{"compound": "single B atom adsorbed on Al(110)", "method": "r2SCAN+rVV10", "adatom–Al bond length (shortest) at the most stable site [Å]": 2.17, "adsorption height at the most stable site, measured from the clean surface's topmost atom [Å]": 0.59, "QTAIM (Bader) charge at the minimum-energy site [e]": -3.24, "absolute Hirshfeld spin moment of the adatom at its most stable site [Bohr magnetons]": 0.00}